DFT results

Calculations on a tetragonal KAgAl3(001) slab [No. 107] with r²SCAN yield a surface energy σ of 0.59 J/m^2.
Calculations on an orthorhombic CsGaOF2(130) slab [No. 57] with r²SCAN yield a surface energy σ of 0.24 J/m^2.
Calculations on a monoclinic Sc2Zr3CoNi4Sn5(11-1) slab [No. 5] with r²SCAN yield a surface energy σ of 1.81 J/m^2.
With r²SCAN, we obtain for the (101) surface of CaAuH [Cmcm] a surface energy σ of 0.57 J/m^2.
Calculations on a tetragonal Ta2Re5GeB2(110) slab [No. 127] with r²SCAN yield a surface energy σ of 2.35 J/m^2.
Calculations on a rhombohedral Cs2InGaF6(11-23) slab [No. 146] with r2SCAN+rVV10 yield a surface energy σ of 0.39 J/m^2.
Calculations on a cubic Ge(SeO3)2(110) slab [No. 205] with r2SCAN+rVV10 yield a surface energy σ of 1.04 J/m^2.
Calculations on a rhombohedral Bi6SeO12(21-31) slab [No. 148] with r²SCAN yield a surface energy σ of 0.39 J/m^2.
With r²SCAN, we obtain for a hexagonal AuReN2(11-22) slab [No. 187] a surface energy σ of 2.12 J/m^2.
With r²SCAN, we obtain for a δ-gadolinium pyrosilicate(210) slab [No. 62] a surface energy σ of 1.12 J/m^2.
Calculations on an orthorhombic Mg11Zn4TiS16(133) slab [No. 42] with r²SCAN (remark: perhaps lowered by a distortion) yield a surface energy σ of 0.59 J/m^2.
Calculations on a pyrite-type rhodium ditelluride(210) slab with r2SCAN+rVV10 yield a surface energy σ of 0.79 J/m^2.